First-principles data

crystal; space group; system; theory; remark; result
clean NiSi(010) slab (Miller indices referred to the Pnma cell with b shortest); -; N atom (bonded to H, C and N, and to Ni of the surface) of intact adsorbed benzotriazole, surface coverage 0.89 nm⁻²; RPBE ΔSCF on r²SCAN+rVV10 geometries; "not checked against measurements; the thin slab distorts; the surface is metastable, as it has a lower form"; core-level N 1s binding-energy shift (relative to N bonded to H, C and N in gaseous benzotriazole, after adding the adsorbate-free surface's work function) -1.84 eV
hydroxylated monoclinic HfO2(-111), with 2.3 terminal OH and 2.3 bridging OH per nm²; -; "N atom (in C9H24HfN3; bonded to 2 C and Hf) of the adsorbed product of the step O-H* + Hf(NEtMe)4 → O-Hf(NEtMe)3* + HNEtMe, coverage 0.76 per nm²"; HSE06 ΔSCF on r²SCAN+rVV10 geometries; "not checked against measurements; the product may have lower forms"; N 1s core-level shift relative to N bonded to 2 C and one Hf in gas-phase Hf(NEtMe)4 -0.21 eV
SiO2/Si3N4 interface; -; "N atom (bonded to 1 H at 1.01 Å and 2 Si at 1.71 to 1.75 Å; 5.1 Å from the defect's centre; 2.9 Å into the amorphous Si3N4 from the interface) at an N vacancy (charge -1; 5.8 Å into the amorphous Si3N4 from the interface) in a stack"; r²SCAN ΔSCF on HSE06 geometries; "atoms' shifts narrowly missed their lab check; one small model of the interface"; ΔEB(N 1s) referenced to the average line position inside the a-Si3N4 layer without the defect 0.24 eV
4H-carborundum; P63mc, No. 186; nearest-neighbor P_C–N_C pair, 4H polytype, charge 0, on the C site with 4 Si at 1.89 Å and the C site with 4 Si at 1.88 to 1.90 Å, atom: N with 4 Si at 1.82 to 1.97 Å, part of the defect; HSE06 ΔSCF on r²SCAN geometries; such values missed their lab check; N 1s XPS chemical shift vs. N on the C site (q = +1) -1.43 eV
clean NiAl(110); -; "N atom (bonded to 2 C and Al, and to Al of the surface; one of 2 alike) of intact adsorbed Al(NMe2)3, surface coverage 1.08 nm⁻²"; PBEsol ΔSCF on r²SCAN+rVV10 geometries; not checked against measurements; core-level N 1s binding-energy shift (relative to N bonded to 2 C and Al in gaseous Al(NMe2)3, after adding the adsorbate-free surface's work function) -0.12 eV
amorphous InGaZnO4 with 6.9 OH groups/nm²; -; "N atom (in C11H24N3Zr; bonded to H, 2 C and Zr; donating an H bond to O) of reacted ZrCp(NMe2)3 (turned into C11H24N3Zr (with H from the slab, on Ga and O)), surface coverage 0.86 nm⁻²"; HSE06 ΔSCF on r²SCAN+rVV10 geometries; "not checked against measurements; one small patch, and a learned potential made the glass; the surface is metastable, as it has a lower form; other products may be lower"; N 1s core-level shift relative to N bonded to 2 C and Zr in gas-phase ZrCp(NMe2)3 2.12 eV
HfZrO4; Pc; interstitial N, polar orthorhombic phase, Hf and Zr in alternate (001) planes, charge -1, on the O site with 2 Zr at 2.04 to 2.16 Å and 1 Hf at 2.13 Å, atom: N with 1 O at 1.48 Å, 2 Zr at 2.09 to 2.19 Å and 1 Hf at 2.15 Å, part of the defect; PBEsol ΔSCF on r²SCAN geometries; such values missed their lab check; N 1s XPS chemical shift vs. N on the O site (q = -1) 2.16 eV
(101) face of alpha-cristobalite SiO2 carrying 4.9 hydroxyls per square nanometre as single silanols; -; "N atom (in C8H19MoN2O; bonded to C and Mo) of the adsorbed product of the step O-Mo(NtBu)2(NMe2)* + H2O → O-Mo(NtBu)2(OH)* + HNMe2 (earlier: Mo(NtBu)2(NMe2)2 binds at O-H and loses NMe2 as HNMe2), surface coverage 0.61 nm⁻²"; HSE06 ΔSCF on r²SCAN+rVV10 geometries; "not checked against measurements; the product may have lower forms"; core-level N 1s binding-energy shift (relative to N bonded to C and Mo in gaseous Mo(NtBu)2(NMe2)2) 1.44 eV
bare Mo(110) surface; -; N atom (bonded to 2 H, and to 2 Mo of the surface) of intact adsorbed NH2, surface coverage 0.89 nm⁻²; r²SCAN ΔSCF on r²SCAN+rVV10 geometries; not checked against measurements; "N 1s CLS relative to N coordinated to 3 H in an isolated NH3 molecule, with the pre-adsorption surface work function added -2.89 eV; nitrogen 1s chemical shift (initial-state part, relative to nitrogen bonded to 3 H in NH3 vapour, after adding the work function of the surface without adsorbates) 1.50 eV; core-hole screening part of ΔEB(N 1s) relative to N coordinated by 3 H in NH3(g), with the adsorbate-free work function Φ added -4.39 eV"
amorphous Al2O3 with 7.2 OH groups/nm²; -; N atom (bonded to 2 C and Si, and to Al of the surface) of intact adsorbed SiH(NMe2)3, surface coverage 0.90 nm⁻²; HSE06 ΔSCF on r²SCAN+rVV10 geometries; "not checked against measurements; one small patch, and a learned potential made the glass; the surface is metastable, as it has a lower form"; N 1s XPS chemical shift vs. gas-phase SiH[N(CH3)2]3 (N bonded to 2 C and Si) 1.26 eV
β-gallium sesquioxide; C2/m, No. 12; nearest-neighbor N_O–C_O pair, charge +3, on the O site with 3 Ga at 1.84 to 1.94 Å, atom: N with 1 C at 1.29 Å and 2 Ga at 1.97 to 2.06 Å, part of the defect; PBEsol ΔSCF on r²SCAN geometries; such values missed their lab check; N 1s XPS chemical shift vs. N on the O site (q = -1) 3.38 eV
nitrided SiO2 on Si(001); -; "N atom (bonded to 3 Si at 1.73 to 1.76 Å; 3.7 Å from the defect's centre; 0.3 Å into the amorphous SiO2 from the interface) at a regular Si-Si bond with added 2 F (charge 0; 1.3 Å into the Si from the interface) in a stack"; r²SCAN ΔSCF on HSE06 geometries; "atoms' shifts narrowly missed their lab check; one small model of the interface"; ΔBE (N 1s, same atom, with defect minus without) 0.16 eV
bare Cu(111) surface; -; "N atom (in C6H18N3Ti; bonded to 2 C and Ti; one of 3 alike) of the adsorbed product of the step Ti(NMe2)4 → Ti(NMe2)3* + NMe2*, surface coverage 1.14 nm⁻²"; r²SCAN ΔSCF on r²SCAN+rVV10 geometries; "not checked against measurements; the product may have lower forms"; "N 1s BE shift vs. N bonded to 2 C and Ti in Ti(NMe2)4(g) (adsorbate-free surface WF added) 0.08 eV; initial-state part of the N 1s shift (relative to N bonded to 2 C and Ti in gaseous Ti(NMe2)4, after adding the adsorbate-free surface's work function) 1.99 eV; final-state (screening) part of the N 1s shift (relative to N bonded to 2 C and Ti in gaseous Ti(NMe2)4, after adding the adsorbate-free surface's work function) -1.91 eV"
bare W(110) surface; -; "N atom (in C8H22MoN4; bonded to 2 C and Mo, and to W of the surface; N-C 1.44 to 1.46 Å, N-Mo 2.29 Å, N-surface W 2.14 Å; one of 2 alike) of reacted Mo(NMe2)4 (split into C8H22MoN4 (on W) and 2 × H (on W)), surface coverage 0.88 nm⁻²"; RPBE ΔSCF on r²SCAN+rVV10 geometries; "not checked against measurements; other products may be lower"; core-level N 1s binding-energy shift (relative to N bonded to 2 C and Mo in gaseous Mo(NMe2)4, after adding the adsorbate-free surface's work function) -0.33 eV
bare C54-TiSi2(001); -; "N atom (in C2H6N; bonded to 2 C, and to Ti of the surface) of reacted Ta(NMe2)5 (split into C8H24N4Ta (on Si and Ti) and C2H6N (on Ti)), coverage 0.64 per nm²"; PBEsol ΔSCF on r²SCAN+rVV10 geometries; "not checked against measurements; the thin slab distorts; the surface is metastable, as it has a lower form; other products may be lower"; N 1s BE shift (adsorbate-free surface WF added, ref. avg. of inequivalent N atoms bonded to 2 C and Ta in PDMAT gas) -1.34 eV
slab of GaN with Si3N4-covered polar faces; -; "N atom (bonded to 3 Si at 1.69 to 2.14 Å; 2.7 Å from the defect's centre; 3.4 Å into the amorphous Si3N4 from the interface at the Ga face (0001) of GaN) at an N vacancy (charge -1; 3.7 Å into the amorphous Si3N4 from the interface at the Ga face (0001) of GaN) in a stack"; PBEsol ΔSCF on HSE06 geometries; "atoms' shifts narrowly missed their lab check; one small model of the interface; includes a wider rearrangement of the stack; atoms move off their sites; includes this model's interface dipole; not converged with the cell's size"; "N 1s binding energy minus its average over interior sites of the GaN without the defect -1.27 eV; initial-state N 1s CLS vs. the mean line of the defect-free GaN interior -1.67 eV"
BN; F-43m; C on N's site next to a vacancy of N, charge +2, atom: N with 4 B at 1.47 to 1.64 Å, 2.5 Å from the defect; r²SCAN ΔSCF; such values missed their lab check; "N 1s binding energy shift with respect to the pristine bulk 1.68 eV; initial-state contribution to the N 1s core-level shift relative to the perfect crystal 1.76 eV; screening contribution to the N 1s binding-energy shift with respect to the pristine crystal -0.08 eV"
bixbyite yttrium sesquioxide; -; nearest-neighbor V_O–N_O pair, charge +1, atom: N with 4 Y at 2.17 to 2.47 Å, part of the defect; r²SCAN ΔSCF; such values missed their lab check; "N 1s XPS chemical shift vs. N on the O site (q = -1) 0.88 eV; initial-state contribution to the N 1s core-level shift relative to substitutional N on the O site in charge state -1 1.08 eV; core-hole screening contribution to the N 1s binding-energy shift with respect to substitutional N_O with charge -1 -0.20 eV"
bixbyite (Ia-3) In2O3 with a hydroxylated (111) face carrying bridging OH at an areal density of 3.4 nm⁻²; -; "N atom (in C6H18HfN3; bonded to 2 C and Hf; accepting an H bond from O; one of 3 alike) of the adsorbed product of the step O-H* + Hf(NMe2)4 → O-Hf(NMe2)3* + HNMe2, surface coverage 0.56 nm⁻²"; r²SCAN ΔSCF on r²SCAN+rVV10 geometries; "not checked against measurements; the product may have lower forms"; "N 1s binding energy shift relative to N bonded to 2 C and one Hf in gas-phase TDMAH -1.15 eV; N 1s core-level shift in the initial-state approximation, referenced to N bonded to 2 C and Hf in gas-phase Hf[N(CH3)2]4 -0.25 eV; electronic relaxation contribution to the nitrogen 1s core-electron binding energy shift relative to N bound to 2 C and Hf in gas-phase Hf[N(CH3)2]4 -0.90 eV"
diamond cubic elemental silicon; -; nearest-neighbor N_Si–Ge_Si pair, charge +1, atom: N with 3 Si at 1.97 Å and 1 Ge at 2.34 Å, part of the defect; r²SCAN ΔSCF; "such values missed their lab check; one k-point can split like atoms by about 0.3 eV; less sure, as charge may have moved towards the hole"; "N 1s XPS chemical shift vs. N on the Si site (q = -1) 1.76 eV; core-hole screening contribution to the N 1s binding-energy shift with respect to substitutional N_Si with charge -1 -0.45 eV"
2H-aluminium nitride; -; point defect Pt_Al, charge -3, atom: N with 3 Al at 1.78 to 1.82 Å and 1 Pt at 2.10 Å, 2.1 Å from the defect; PBEsol ΔSCF on r²SCAN geometries; such values missed their lab check; N 1s binding energy shift with respect to the pristine bulk -2.26 eV
diamond-cubic germanium; Fd-3m, No. 227; nearest-neighbor Si_Ge–N_Ge pair, at the measured lattice, charge -1, atom: N with 1 Si at 1.77 Å and 2 Ge at 1.97 to 1.98 Å, part of the defect; HSE06 ΔSCF on r²SCAN geometries; "such values missed their lab check; one k-point can split like atoms by about 0.3 eV"; N 1s XPS chemical shift vs. N on the Ge site (q = -1) 0.15 eV
β-trisilicon tetranitride; P63/m, No. 176; point defect V_N, charge +1, on the N site with 3 Si at 1.73 Å, atom: N with 3 Si at 1.72 to 1.75 Å, 2.8 Å from the defect; HSE06 ΔSCF on r²SCAN geometries; such values missed their lab check; "nitrogen 1s core-electron binding energy minus its value at the same site in the defect-free lattice 0.62 eV; ΔEB(N 1s) relative to the perfect-crystal N site average 0.72 eV"
Al2O3 on Al0.25Ga0.75N(0001); -; "N atom (bonded to 1 Al at 1.83 Å and 3 Ga at 1.94 to 1.96 Å; 1.1 Å into the Al0.25Ga0.75N from the interface at the N face (000-1) of Al0.25Ga0.75N) in a stack"; PBEsol ΔSCF on HSE06 geometries; "atoms' shifts narrowly missed their lab check; one small model of the interface; the glass has partly ordered"; "N 1s core-level shift with respect to the mean binding energy in the Al0.25Ga0.75N interior 0.00 eV; initial-state N 1s binding-energy shift with respect to the average line position in the Al0.25Ga0.75N interior -0.17 eV; final-state term of ΔEB(N 1s) relative to the mean line in the Al0.25Ga0.75N interior 0.17 eV"